crystal  space group  case  method  result  experimental value
CdPd<sub>5</sub>  C2/m  -  r²SCAN  calculated density 11.47 g/cc; ΔE vs. competing phases 18 meV per atom; cohesive energy per atom 3.78 eV per atom; electronic DOS g(E<sub>F</sub>) 1.00 per eV per atom  -
Hf<sub>7</sub>C<sub>5</sub>Bi<sub>4</sub>  P-3m1  -  r²SCAN  formation energy from the elements -0.82 eV per atom  -
CdGa2Se4  R3  -  HSE  calculated direct band gap 2.44 eV; calculated band gap in the presence of spin-orbit coupling 2.34 eV  CdGa2Se4 (I-4): smallest direct gap = 2.5 eV (photoconductivity); CdGa2Se4 (defect chalcopyrite, I-4): band gap = 2.43 eV (298 K)
Ca<sub>3</sub>TeSe<sub>2</sub>  Immm  -  r²SCAN+rVV10  magnetic moment 0.00 μB/atom  -
IrCo  P-3m1  -  r²SCAN  calculated density 16.31 g/cc; ΔE vs. competing phases 64 meV per atom; cohesive energy per atom 5.86 eV per atom; electronic DOS g(E<sub>F</sub>) 1.03 per eV per atom  -
SnCaTe<sub>2</sub>  P-3m1  -  HSE06+D3  formation energy from the elements -1.05 eV per atom  -
Ni<sub>2</sub>Co  R-3m  double counting: fixed, kelvin: 600  r²SCAN+DMFT at 600 K with a fixed double counting, paramagnetic  paramagnetic DMFT band gap 0.0 eV  -
Nb<sub>3</sub>HfS<sub>2</sub>  P4mm  -  r²SCAN+rVV10  formation energy from the elements -0.94 eV per atom  -
AlZnAg (10-10)  P-3m1  -  r²SCAN  work function Φ 4.26 eV  -
ZnPtIr<sub>2</sub>Ti<sub>2</sub> (100)  Cmmm  -  r²SCAN  surface energy 1.90 J/m²  -
HfZn<sub>4</sub>Lu<sub>2</sub>O<sub>4</sub>S<sub>5</sub>  I-4m2  -  r²SCAN  V/N 17.3 Å3/atom  -
La<sub>12</sub>OCl<sub>34</sub>  Pm  -  r²SCAN  formation energy from the elements -2.81 eV per atom  -
Ru<sub>5</sub>Sr<sub>6</sub>O<sub>18</sub> (001)  P2<sub>1</sub>/c  -  r²SCAN  work function Φ 4.19 eV  -
PbMg2O4  Fd-3m  (100) surface  r²SCAN  surface energy 1.16 J/m²  -
Al<sub>5</sub>Ni<sub>8</sub>Mn<sub>7</sub>  R3m  -  r²SCAN  maximum atomic magnetic moment μ<sub>max</sub> 3.69 μ_B; J<sub>s</sub> 0.73 T; magnitude of the spin polarisation of the Fermi-level density of states 40 %; min(E<sub>non</sub>-FM) − E<sub>FM</sub> -44 meV per magnetic atom  -
rock-salt BaS  Fm-3m  -  r²SCAN  modulus of rigidity (G) 26 GPa; Young's modulus E 65 GPa  -
ZnI<sub>2</sub>  P1  Te-for-I substitution  the study of a defect (r²SCAN+rVV10, against HSE06's band edges, with one trapped carrier's self-interaction removed)  formation energy of the defect with the Fermi level at mid-gap, under growth conditions that favour it 0.28 eV  -
Cr<sub>3</sub>MoC<sub>2</sub>N<sub>2</sub>  Fmm2  -  r²SCAN  modulus of rigidity (G) 243 GPa; Young's modulus E 577 GPa  -
Ti<sub>29</sub>N<sub>35</sub>  I4/m  -  r²SCAN  bulk elastic modulus 255 GPa  -
CaGa  Cmcm  -  r²SCAN  calculated density 3.54 g/cc; ΔE vs. competing phases -3 meV per atom; cohesive energy per atom 3.01 eV per atom; electronic DOS g(E<sub>F</sub>) 0.45 per eV per atom  -
Mn2Ti3SnO12  Cmmm  -  r²SCAN+U  modulus of rigidity (G) 118 GPa; Young's modulus E 303 GPa  -
Tl4TiO4  I-4  -  r²SCAN  modulus of rigidity (G) 10 GPa; Young's modulus E 25 GPa  -
Ni<sub>12</sub>Zn<sub>6</sub>GdKO<sub>32</sub>  Cm  -  r²SCAN+U  calculated density 5.66 g/cc; ΔE vs. competing phases 132 meV per atom  -
Ca3Ni20Ge6  Fm-3m  -  r²SCAN  calculated density 7.47 g/cc; cohesive energy per atom 4.36 eV per atom; electronic DOS g(E<sub>F</sub>) 0.637 per eV per atom  -
Hf<sub>3</sub>Sc<sub>5</sub>Mg<sub>4</sub>N<sub>12</sub>  C2/m  -  r²SCAN  magnetic moment 0.00 μB/atom  -
Sc2AlSiSe4  P-3m1  -  HSE  calculated direct band gap 1.56 eV; calculated band gap in the presence of spin-orbit coupling 0.91 eV; calculated density 3.71 g/cc; ΔE vs. competing phases 44 meV per atom  -
VLi<sub>2</sub>Cl<sub>6</sub>  R-3  -  r²SCAN+rVV10  V/N 20.5 Å3/atom  -
SrLaInSeS3  Pmc21  -  HSE  calculated direct band gap 2.52 eV; calculated band gap in the presence of spin-orbit coupling 2.39 eV  -
normal spinel SnMg<sub>2</sub>O<sub>4</sub>  Fd-3m  gap: HSE06, wavelength: 589, thickness: 500  an independent-particle absorption spectrum (r²SCAN, shifted to HSE06's gap)  calculated energy of the absorption threshold above the fundamental gap 0.00 eV; real refractive index (589 nm) 1.86; birefringence (λ = 589 nm) 0.000  -
ZnMn<sub>12</sub>Al<sub>7</sub>Si<sub>11</sub>O<sub>48</sub>As  P1  element: Mn  PBEsol+U+V  average linear-response Hubbard U 5.81 eV; mean linear-response V (metal–ligand) 0.50 eV; d character of the VBM (PBEsol+U+V) 17 %  -
Zn<sub>3</sub>Pt<sub>2</sub>K<sub>2</sub>C<sub>6</sub>  P-3m1  -  r²SCAN+rVV10  calculated density 5.64 g/cc; ΔE vs. competing phases 101 meV per atom; cohesive energy per atom 5.17 eV per atom; electronic DOS g(E<sub>F</sub>) 0.37 per eV per atom  -
PbV2O7  P-31c  -  r²SCAN  calculated density 3.96 g/cc; ΔE vs. competing phases 49 meV per atom; cohesive energy per atom 5.23 eV per atom  -